Calculated properties

At the HSE06 level, a neutral vacancy on the Ta sublattice (15-fold site) in C2 Ir1 Ta4 in P21/m, #11 (28-atom cell, from the pure elements) (remark: doubtful: it includes the strain energy of another functional's geometry) shows a formation energy of 4.2 eV.
According to r2SCAN+SOC, Hf6C5O in C2/m (remark: doubtful) has a density of states N(E) averaged over approximately E_F ± 0.4 eV of 0.198 states/eV per atom.